CuBSeS (space group Cc) by r2SCAN (remark: signs depend on the cell's orientation) => electrons' part of the Pockels coefficient (r51) 0.63 pm/V, electrons' part of the Pockels coefficient (r42) -0.59 pm/V, electrons' part of the Pockels coefficient (r11) -0.08 pm/V, electrons' part of the Pockels coefficient (r23) -0.57 pm/V, electrons' part of the Pockels coefficient (r13) 0.60 pm/V, electrons' part of the Pockels coefficient (r62) 0.21 pm/V
Na2CdGe2S6 (space group Cc) by r2SCAN (remark: signs depend on the cell's orientation) => electrons' part of the Pockels coefficient (r62) 1.01 pm/V, electrons' part of the Pockels coefficient (r51) -0.88 pm/V, electrons' part of the Pockels coefficient (r21) 0.93 pm/V, electrons' part of the Pockels coefficient (r53) -0.72 pm/V, electrons' part of the Pockels coefficient (r33) 0.66 pm/V, electrons' part of the Pockels coefficient (r11) 0.57 pm/V